Calculated properties

1. PbSn2SSe2 [I4/mmm]: PET-OMat-S (machine-learned potential) lowest optical phonon frequency at Γ (imaginary shown as negative) -46.25 cm⁻¹
2. Hf2SnSe6 [P-31m], sheet, 1 layer: HSE12 ionisation energy 6.54 eV
3. Sr4N2FBr [C2/m]: HSE06 lattice constant a 3.853 Å, lattice parameter c 40.58 Å, calculated density 4.560 g/cm3, mean nearest-neighbour distance 2.705 Å, mean bond length at the Sr site for 3-fold coordination 2.599 Å
4. Co3PdTi4 [R-3m, rhombohedral], neutral palladium monovacancy, supercell of 32 atoms: PBEsol+DMFT largest screened d-shell local moment in the paramagnetic phase 0.623 Bohr magnetons, max. instantaneous d moment 1.648 Bohr magnetons
5. As5Ga6Sb [P3m1, trigonal]: revTPSS calculated energy gap between occupied and unoccupied states 0.000 eV
6. ordered Rb2Al1.5In1.5 [Imm2, orthorhombic]: PBEsol ΔEf -0.01 eV/atom
7. MoS3TeW [Pm, monoclinic], free-standing 2D crystal, N = 2 layers: r²SCAN+rVV10 ionisation energy 6.00 eV
8. BrClZr, free-standing 2D crystal: r²SCAN (remark: doubtful) ionisation energy 4.21 eV
9. Ag2Ga4VZr [P4mm, tetragonal]: MACE-MPA-0 (machine-learned potential) volume per atom 17.3 Å^3/atom
10. Ni2Si3Ti [I4/mmm, tetragonal]: HSE06 (remark: doubtful: it includes the strain energy of another functional's geometry) ΔEf -0.56 eV/atom
11. Ca8N4P(001) [F-43m, cubic], 5.2 Å thick layer: HSE06 (remark: doubtful: it includes the strain energy of another functional's geometry) γ_surf 0.48 J/m²
12. Cd2HgSeTe2 [P3m1, trigonal], neutral mercury monovacancy (site 1 of 2), supercell of 36 atoms: LDA (remark: doubtful) net spin magnetisation per cell 0.001 Bohr magnetons
13. NiPt2V [F222, orthorhombic]: r²SCAN average DOS within approximately ±0.4 eV of the Fermi level 0.946 states/eV per atom
14. IrRh2Zn [I4/mmm, tetragonal]: r²SCAN volume per atom 13.8 Å^3/atom
15. BiIn3Se(100) [P2_1/m, monoclinic], 13.0 Å thick layer: PBEsol+D3(BJ) E_vac − EF 4.46 eV
16. Al6Ni5Pt [P4/mmm, tetragonal], neutral antisite nickel on the platinum sublattice, 48-atom supercell, referenced to the pure elements: PBEsol energy of formation 0.50 eV